Calculated properties

Calculations on ZnO (P63mc) at a doping level of 1.2×10²¹ cm⁻³ (2.78% substitution of Zn by Ce) (periodic array of neutral dopants, at the undoped r2SCAN lattice, site symmetry m, no spin-orbit coupling) with HSE06 on r2SCAN geometries (remark: not checked against measurements; another form is close in energy, and other methods may prefer it) yield an impurity scattering potential for electrons (rms matrix element times cell volume) at q = 0.60 Å⁻¹ and 1.05 eV from the conduction band edge of 63 eV Å³.
Calculations on the transition state of the gas-phase protolysis Rh(C2H4)2(acac) + N2H4 → Rh(NH2NH)(C2H4)2 + Hacac (singlet path; Hacac: acetylacetone (enol), acac: acetylacetonate) with ωB97X-D3(BJ) yield an imaginary frequency ν‡ (absolute value) of 93 cm-1 and a sum of Hirshfeld charges on the atoms of the first reactant of 0.10 e.
Calculations on an O atom (bonded to C, and to Ru of the surface; one of 3 alike) of intact adsorbed Cr(CO)6 on Ru(0001), with a quarter layer of O in hcp hollows (2×2) (coverage 0.99 per nm²) with PBEsol ΔSCF on r2SCAN+rVV10 geometries (remark: its lab check passed, but had no case like this; at best metastable, as a reacted form is lower) yield an O 1s core-level binding energy (CLBE, Fermi-level reference, aligned to one measured peak) of 531.25 eV.
Calculations on cyclo[CCCHCHCHCH] adsorbed on Ru/Si-terminated CsCl-type RuSi(110) precovered with 12.3 Si per nm² (0.97 nm² cell) with r2SCAN+rVV10//rev-vdW-DF2 (remark: the same calculation in rev-vdW-DF2 missed its lab check on clean surfaces) yield a formation energy w.r.t. CH4(g) + H2(g) of 6.94 eV and a change in adsorbate binding energy from the clean surface (positive = weakened, negative = strengthened) of -0.99 eV.
With RPBE//rev-vdW-DF2, we obtain for adsorbed O on Si-precovered (15.3 nm⁻²) Ni-terminated δ-Ni2Si(100) (cell axes ordered b < a < c) (1.05 nm² cell) (remark: the same calculation in rev-vdW-DF2 missed its lab check on clean surfaces) a formation energy w.r.t. H2O(g) + H2(g) of -1.06 eV and a change in adsorbate binding energy from the clean surface (positive = weakened, negative = strengthened) of -1.11 eV.
With binary-encounter-Bethe (BEB) theory on G0W0 levels//ωB97X-D3(BJ), we obtain for gaseous Rh(NMe2)2 (name: bis(dimethylamido)rhodium) (remark: not checked against measurements) a total electron-impact ionization cross section Q_ion(50 eV) of 24.7 Å², a total electron-impact ionization cross section Q_ion(70 eV) of 25.8 Å², a total electron-impact ionization cross section Q_ion(100 eV) of 25.0 Å², a total electron-impact ionization cross section Q_ion(200 eV) of 19.9 Å², a total electron-impact ionization cross section Q_ion(500 eV) of 11.7 Å² and a total electron-impact ionization cross section Q_ion(1000 eV) of 7.12 Å².
With r2SCAN on HSE06 geometries, we obtain for a Ge atom occupying a Si lattice site next to Cu at an interstitial site (Ge_{Si}–Cu_{i}) in alpha-quartz SiO2 (charge 0, spin 1/2, about C1 symmetry, nucleus: Cu with 2 O at 1.93 to 1.98 Å and 1 Ge at 2.33 Å, part of the defect and with the most spin) (remark: transition-metal guests' couplings missed their lab check; this charge is never the stable one; much of the isotropic part may be the PAW potential's error; the orbital term is left out, and may be large) an A_iso(⁶³Cu) of 210 MHz.
Calculations on an O atom occupying a N lattice site next to an O atom occupying a N lattice site (O_{N}–O_{N}) in w-AlN (charge -1, spin 1/2, about C1 symmetry, nucleus: Al with 4 N at 1.87 to 1.90 Å, 3.2 Å from the atom with the most spin) with PBEsol on HSE06 geometries (remark: this charge is never the stable one; the isotropic part lacks core polarization) yield an isotropic ²⁷Al HFCC of 35.8 MHz and a b(²⁷Al) = (A_∥ − A_iso)/2 of 1.33 MHz.
With harmonic transition-state theory on r2SCAN+rVV10//rev-vdW-DF2, we obtain for *AlH(CH3)2 decomposition to *AlH(CH3) + *CH3 over the Al-terminated (110) facet of Al3Ta already covered by 17.9 Ta adatoms per nm² (1.4 nm² cell) (remark: the same calculation in rev-vdW-DF2 missed its lab check on clean surfaces' barriers; an adsorbed state may be short-lived; the barrier may be too high, as the path starts above the reactants' lowest state; further bonds break past the saddle) a log10 of the reverse rate constant in s⁻¹ at 300 °C, per site at unit coverages of 3.8.
Calculations on the reaction Ga(CH3)3(g) + H* → Ga(CH3)2* + CH4(g) (exchange with a surface group; the two bonds swap partners) at a surface Sn atom next to Ge on hydrogen-passivated germanium (001) surface with 2×1 periodicity (2.56 nm² cell) with RPBE//r2SCAN+rVV10 (remark: not checked against measurements) yield an adsorption energy prior to reaction, negative for binding of 0.34 eV, an E_rxn (separated products vs. separated reactants) of -0.91 eV, a reaction energy from separated reactants to adsorbed products, before desorption of -0.86 eV and a desorption energy of the gas-phase product of -0.06 eV.
With PBEsol on rescaled r2SCAN geometries, we obtain for Br at a vacancy trap site in cubic Ta in Im-3m, No. 229 (vacancies in equilibrium, under 1 bar of Br2, if no compound forms) (remark: not checked against measurements) a log10 of the equilibrium concentration of dissolved Br in atoms per host atom at 100 °C of -28.4, a log10 of the equilibrium concentration of dissolved Br in atoms per host atom at 400 °C of -17.0 and a log10 of the equilibrium concentration of dissolved Br in atoms per host atom at 800 °C of -11.7.
With optB88-vdW//rev-vdW-DF2, we obtain for HBr adsorbed on the ScSi (010) face terminated by scandium and silicon (c axis shortest, b axis longest) (remark: the same calculation in rev-vdW-DF2 missed its lab check on binding energies; some starts fell apart, so it may be short-lived) a harmonic Gibbs free energy of adsorption at 10 Pa and 200 °C of 0.52 eV, a harmonic Gibbs free energy of adsorption at 10 Pa and 300 °C of 0.73 eV and a harmonic Gibbs free energy of adsorption at 10 Pa and 400 °C of 0.94 eV.
Calculations on a Zn atom (bonded to 4 O at 1.96 to 2.03 Å) in amorphous gallium zinc oxide with an atomic Ga:Zn ratio of 1:5 (defect-free, quenched sample 5) with DFT-r2SCAN (remark: such values missed their lab check; a learned potential made the glass) yield a ⁶⁷Zn NMR quadrupolar coupling parameter C_Q of 16.7 MHz and an EFG asymmetry parameter η of 0.23.
With r2SCAN+rVV10, we obtain for Br-substituted rutile GeO2(110) (initially bare, 5.6 O/nm² replaced, 2 Br per O) (1.07 nm² cell) (remark: a rebuilt layer, which a real surface needn't reach; from a provisional projection; sensitive to the slab's thickness) a ⟨ICOHP⟩ of Br–Ge bonds, added Br bound to 1 Ge of -6.38 eV and an ICOBI-derived mean bond order of Br–Ge bonds formed by added Br having 1 Ge in the first coordination shell of 0.92.
Calculations on ZnEt2 adsorbed on TiN(111), with a full layer of F in the places of the next N (coverage 1.08 per nm², intact) with r2SCAN+rVV10 (remark: an idealized termination) yield a closest nonbonded contact between adsorbate Zn and surface F of 2.91 Å.
Calculations on an In atom (bonded to 5 O; 2.42 Å from the defect) at an O vacancy with one H 3.5 Å away (charge -1; as H on metal; the missing O was bonded to 1 In, 1 Ga and 1 Zn; the metals nearest to the vacant site are Zn at 1.7 Å, In at 1.9 Å, In at 2.4 Å, Zn at 3.3 Å and In at 3.4 Å) in a-In–Ga–Zn–O with cation ratio In:Ga:Zn = 2:1:2 with DFT-r2SCAN (remark: such values missed their lab check, which had only other elements; a learned potential made the glass; it may ionize in a larger cell; metals trap two of the electrons, and in HSE06 such forms are almost never as stable as charge +1) yield a ¹¹⁵In nuclear quadrupole coupling constant (C_Q) of 259 MHz and an EFG asymmetry parameter η of 0.72.
Calculations on F at the Σ11 (113)[1-10] STGB in fcc Al (substituting for Al, 7.56 solute atoms per nm²) with r2SCAN + Landauer transport (remark: this method missed its lab check on pure metals' clean boundaries; the solute changed the boundary's structure; may not be converged) yield an excess specific resistance relative to the clean boundary of 0.568 fΩ m², an area-specific resistance of 0.914 fΩ m², a mean reflection coefficient for electrons of 56.8 % and an area-normalized Landauer conductance of 0.6211 ×10¹⁵ S/m².
With r2SCAN+rVV10, we obtain for a single In adatom on monolayer h-BN (remark: this method missed its lab check on metal adatoms) an atomic adsorption energy with respect to the isolated atom (negative means binding) of -0.320 eV.
Calculations on a Ca atom occupying an Al lattice site next to a F atom occupying an O lattice site (Ca_{Al}–F_{O}) in sapphire (Al2O3) (in its lowest form at each charge) with DFT-HSE06 (remark: not checked against measurements) yield a charge-state +1 relaxation volume, Fermi level pinned to the valence band edge of 13.4 Å3 and a relaxation volume for q = +1, E_F at the CBM of 21.6 Å3.
With transition-state theory on r2SCAN+rVV10 with PBEsol's prefactor, we obtain for an isolated Ta adatom on Rh(111) under 1.5% biaxial tensile strain (remark: not checked against measurements; the slab's magnetism may be an artefact) a single-path hopping rate in the most favourable direction at 25 °C of 160000 s⁻¹, a single-path hopping rate in the most favourable direction at 100 °C of 4.5e+06 s⁻¹, a single-path hopping rate in the most favourable direction at 250 °C of 1.9e+08 s⁻¹ and a single-path hopping rate in the most favourable direction at 400 °C of 1.6e+09 s⁻¹.
Calculations on a Sc atom occupying a Mo lattice site (Sc_{Mo}) in rhombohedral MoS2 with DFT-HSE06 (remark: a charge may not be stable; not checked against measurements) yield a lowest stable charge state of -3 e.
Calculations on a Ca atom occupying a Zr lattice site next to an O vacancy (Ca_{Zr}–V_{O}) in monoclinic ZrO2 in P21/c, No. 14 (charge -1, spin 1/2, on the O site with 3 Zr at a mean 2.09 Å, about C1 symmetry, nucleus: Zr with 7 O at 2.06 to 2.27 Å, 3.4 Å from the atom with the most spin) with PBEsol on HSE06 geometries (remark: hardly checked against measurements for such a metal; the orbital term is left out, and may be large; the isotropic part lacks core polarization) yield a ⁹¹Zr anisotropic hyperfine coupling constant b (A∥ = a + 2b) of 0.45 MHz.
With DFT-PBEsol, we obtain for a single Ag adatom at a B step (with a triangular microfacet) of Os(0001) (remark: the same calculation in r2SCAN+rVV10 missed its lab check on metal adatoms) a ΔE_ads at the bottom of the step, from the free atom (negative for exothermic adsorption) of -3.420 eV.
Calculations on the metathesis reaction WOF4 + TiCl4 → WOClF3 + TiCl3F in the gas phase with PBE0-D3(BJ)//ωB97X-D3(BJ) (remark: not checked against measurements) yield a ΔH of reaction at 298 K of 0.2 kJ mol⁻¹.
With r2SCAN+rVV10, we obtain for a freestanding (100)-oriented Hf0.5Zr0.5O2 thin film 6 cation layers thick, cut from the ferroelectric orthorhombic Pca2_1 phase (polar axis c, Hf and Zr in alternate planes, 1×2 cell, bare, doped with 2 Lu for Hf and 1 O vacancy per 51 Å² cell, dopants in the second cation layer at the face with the lower vacuum level before doping) (remark: not checked against measurements; the doped film is only metastable) an average change in bond vectors upon doping, cation layer 1 counted from the side whose vacuum level is higher before doping of 0.01 Å, an average change in bond vectors upon doping, cation layer 2 counted from the side whose vacuum level is higher before doping of 0.01 Å, an average change in bond vectors upon doping, cation layer 3 counted from the side whose vacuum level is higher before doping of 0.03 Å, an average change in bond vectors upon doping, cation layer 4 counted from the side whose vacuum level is higher before doping of 0.12 Å, an average change in bond vectors upon doping, cation layer 5 counted from the side whose vacuum level is higher before doping of 0.37 Å and an average change in bond vectors upon doping, cation layer 6 counted from the side whose vacuum level is higher before doping of 0.65 Å.
Calculations on the bound F–vacancy pair, with the vacancy on the N site, in tetragonal Ta4N3 in I4/mmm, No. 139 (the lowest of the inequivalent N sites, F next to 5 Ta and 4 N) with PBEsol on rescaled r2SCAN geometries (remark: not checked against measurements; includes the vacancy's move to another kind of site) yield a binding energy of interstitial fluorine to the vacancy excluding ZPE (positive for attraction) of 0.83 eV and a F–vacancy binding energy (relative to interstitial F, positive for attraction, with r2SCAN ZPE correction) of 0.82 eV.
Calculations on self-trapped holes (a peroxide at charge +2) in amorphous Ga-Zn oxide (Ga:Zn = 1:2) (on atoms within a few Å of an O site at the top of the valence band, originally bonded to Zn at 1.94 Å, Zn at 1.95 Å, Zn at 1.99 Å, Zn at 2.04 Å, Fermi level at the conduction band minimum, against the perfect film) with DFT-HSE06 (remark: a learned potential made the glass; not checked against measurements, and a related check on crystals missed; one site in one model) yield an energy required to form the defect in charge state +2 of 4.72 eV.
With DFT-r2SCAN, we obtain for P migration by the interstitial mechanism in ZrN in Fm-3m (at rest P takes a site of N and pushes that atom out) (remark: not checked against measurements; the small cell strains the saddle, raising its energy) a migration barrier for 3D diffusion without ZPE correction of 2.93 eV and a ZPE-corrected migration barrier for 3D diffusion of 2.90 eV.
With r2SCAN+rVV10, we obtain for Pca21-phase Hf0.5Zr0.5O2 with magnesium on 3.12% of its cation sites, 1.56% of its O sites vacant to compensate and a further 1.56% vacant without compensation (stress-free, one quasi-random Zr16Hf15MgO62 cell, uniform polarization reversal through the tetragonal structure) (remark: not checked against measurements) a polarization switching barrier of 52.3 meV per formula unit, an energy offset of the reversed-polarization state from the starting state, without dopant migration of 14.3 meV per formula unit and a P_sp (half the switching charge along c) of 50.0 μC cm⁻².
With r2SCAN on HSE06 geometries, we obtain for B on Si's site next to P on Si's site in Si2N2O in Cmc21 (charge -1, spin 1/2, about C1 symmetry, nucleus: O with 1 Si at 1.63 Å and 1 P at 1.65 Å, 1.65 Å from the atom with the most spin) (remark: this charge is never the stable one) a ¹⁷O quadrupolar coupling constant C_Q of -6.95 MHz and a ∫(ρ↑ − ρ↓) dV over the atom's Voronoi cell of 0.108 electrons.
With r2SCAN+rVV10 + harmonic transition-state theory on rescaled r2SCAN geometries and vibrations, we obtain for F_{i} migration in hexagonal Re in P63/mmc, No. 194 (in the fastest direction, along [001]) (remark: not checked against measurements; most of the impurity would be trapped at vacancies, so a measured diffusivity would be lower; reaching this path from the most stable site may cost more) a log₁₀[D(100 °C)/(m² s⁻¹)] of -19.3, a log₁₀[D(400 °C)/(m² s⁻¹)] of -13.7, a log₁₀[D(800 °C)/(m² s⁻¹)] of -11.1, an apparent activation energy of the diffusion coefficient at 400 °C of 0.93 eV and a log₁₀[D₀/(m² s⁻¹)] at 400 °C of -6.7.
With LC-ωPBE-D3(BJ)/SMD//B3LYP-D4, we obtain for the aqueous cleavage of the Sn-O bond of Sn(OH)3-OIn(OH)2(H2O) (a cluster model of an oxide of In, Ga, Zn or Sn, such as IGZO or ITO) by acid hydrolysis with H3O⁺ (3 further explicit waters, etchant at 1 mol/L, hydrolysis) (remark: this method missed its lab check; the change with temperature is unreliable; the metal has fewer neighbors than in many solids, so may react far more easily than its film; the metal may hold too few waters; ωB97M-V's barriers on metals are below measured ones; forms with a further bridge, which can be much lower, were left out) a per-bond log10 TST rate (rate in s⁻¹) for 1 M etchant at T = 80 °C of 4.6 and a per-bond log10 TST rate (rate in s⁻¹) for 1 M etchant at T = 160 °C of 5.9.